GaAs, Zr substitutional on Ga (Zr_{Ga}), charge 0, spin 1/2, about D2 symmetry, nucleus: As with 4 Ga at 2.44 to 2.45 Å, 6.22 Å from the atom with the most spin, mean of 4 alike
functional: HSE06
remark: the isotropic part lacks core polarization; in a test radical the isotropic part was over 25% off the all-electron value
principal ⁷⁵As hyperfine value (smallest in size): 8.01 MHz
principal ⁷⁵As hyperfine value (middle in size): 8.26 MHz
principal ⁷⁵As hyperfine value (largest in size): 10.7 MHz